First-principles data

isolated neutral B–Sb atom pair, lowest electronic state found, unrestricted calculation by scalar-relativistic Hartree-Fock (remark: unlike r2SCAN's) → number of unpaired electrons (n_α − n_β) at r = 0.125 Å 2, number of unpaired electrons (n_α − n_β) at r = 1.6 Å 2, number of unpaired electrons (n_α − n_β) at r = 2 Å 0.00
pristine Ru(0001), ordered monolayer of the thiol C8H18S (R-SH → RS* + ½ H2, R = octyl), molecular coverage 5.29 nm⁻², 1 per periodic cell by optB88-vdW on rev-vdW-DF2 geometries (remark: not checked against measurements) → reaction energy per molecule relative to the uncoated surface and gas-phase molecules (negative = favorable) -2.83 eV
gaseous CF3I, name: trifluoroiodomethane by ωB97M-V//ωB97X-D3(BJ) → vertical IE 10.42 eV, adiabatic IE 10.15 eV
ruthenium monosilicide in Pm-3m, free-standing [110] nanowire (d = 0.78 nm), 16 atoms per unit cell, composition Ru8Si8, T = 300 K, transport along the wire axis by r²SCAN (remark: not checked against measurements; magnetic here, unlike the bulk, perhaps spuriously) → ballistic electrical conductance for a chemical potential shift of -0.2 eV 4.45 G₀, ballistic electrical conductance for a chemical potential shift of -0.1 eV 4.53 G₀, ballistic electrical conductance for a chemical potential shift of +0.1 eV 4.95 G₀, ballistic electrical conductance for a chemical potential shift of +0.2 eV 5.00 G₀
MgO(100) (clean surface), Br atom (bonded to Mg of the surface; accepting an H bond from O) of reacted HBr (split into Br (on Mg) and H (on O)), surface coverage 0.71 nm⁻² by HSE06 ΔSCF on r2SCAN+rVV10 geometries (remark: not checked against measurements; other products may be lower) → Br 3d5/2 core-electron binding energy shift (ΔCEBE) relative to Br bound to H in an isolated HBr molecule -5.04 eV
monoclinic (P21/c) Hf0.5Zr0.5O2 with Mg on 9.38% of the cation sites and compensating vacancies on 4.69% of the O sites, stress-free, one quasi-random Zr15Hf14Mg3O61 cell by r2SCAN+rVV10 (remark: not checked against measurements) → average ion-clamped dielectric constant ε_∞ 4.51
gas-phase ion-pair formation e⁻ + PHMe2 → PHMe⁺ + CH3⁻ + e⁻ by r2SCAN-D4//ωB97X-D3(BJ) (remark: not checked against measurements) → thermochemical reaction threshold ΔE(0 K) 11.81 eV
12.5 cat.% Mo-doped tetragonal HfO2 (P42/nmc) with compensating vacancies on 6.25% of cation sites, 0 GPa, Hf26Mo4O64 quasirandom supercell, single configuration by r²SCAN (remark: not checked against measurements; the tetragonal cell is distorted, and is tetragonal only on average) → shortest pseudocubic lattice parameter 5.051 Å, intermediate axis length of the pseudocubic unit cell 5.074 Å, longest pseudocubic lattice parameter 5.280 Å